Calculated properties

Q: What does r2SCAN give for Fe$_{5}$Co$_{24}$ intermetallic (I$\bar{4}$3m)?
A: The shear elastic modulus is 71 GPa and the Young's modulus E is 192 GPa.

Task: estimate the r2SCAN+rVV10 result for ZnB4N4 (P-6m2).
Answer: lowest plasma energy E$_{p}$ over electric-field directions 0.01 eV, ratio of the two largest principal plasma energies (smaller/larger) 1, flat-surface solar absorptance 68 %, daylight transmittance at a film thickness of 10 nm 90 %, −ε$_{1}$/ε$_{2}$ at 1550 nm 1.90 and R at 1550 nm 83 %